When a Zn atom (with a share of the trapped electrons; neighbours O at 1.92, 1.97 and 2.01 Å; nearest metal In at 2.70 Å; 4.62 Å from the defect) at interstitial H (charge -1; as a hydroxyl; nearest metals In at 2.5 Å, In at 2.7 Å, Ga at 2.9 Å, In at 3.0 Å and Ga at 3.0 Å) in low-density a-InGaZnO4 model with ρ = 5.53 g·cm⁻³ is calculated with LAK ΔSCF on r2SCAN geometries (remark: not checked against measurements; a learned potential made the glass; it may ionize in a larger cell; metals trap two of the electrons, and in HSE06 such forms are almost never as stable as charge +1; without the cell's charged background, about 0.2 eV higher per unit of positive charge), the Zn 2p core-level shift (CLS) from the mean Zn binding energy in the pristine film is -0.47 eV.